Computed values

| compound | case | theory | remark | adsorption energy (negative if bound) [eV] |
|---|---|---|---|---|
| AlH3(N(CH3)3) adsorbed on Rh(111) precovered with 11.9 Al per nm² | 1.01 nm² cell | optB88-vdW//rev-vdW-DF2 | the same calculation in rev-vdW-DF2 missed its lab check on clean surfaces; the search may have missed a lower arrangement of the layer | -1.66 |
| CO2 adsorbed on the clean Ta(110) surface | coverage 0.81 per nm², intact | rev-vdW-DF2 | the same calculation in r2SCAN+rVV10 missed its lab check; at best metastable, as a reacted form is lower in r2SCAN+rVV10 | -2.33 |